Simulation summary

compound & symmetry & case & theory & result \\
\hline
Cu₂Al₂TeSe₃ & #5 & - & r²SCAN's bands fitted to HSE06's (with spin-orbit coupling) & Eg of the adopted band structure in HSE06 with spin-orbit interaction 2.06 eV \\
La₃ZnO & #74 & - & phonons alone in r²SCAN, at 300 K & 300 K mean free path of conduction electrons 2.6 nm; phonon-limited electrical resistivity at 300 K 96.77 uOhm cm \\
MgZn3Se4 & I-42m & - & HSE06 with independent particles & electronic contribution to the relative permittivity from HSE06 bands at the independent-particle level 5.35; α_HSE06(248 nm) 41.68 per μm \\
Ca2Nb2O7 & C2/m & (110) surface & DFT (r2SCAN) & γ_surf 0.8 J/m2 \\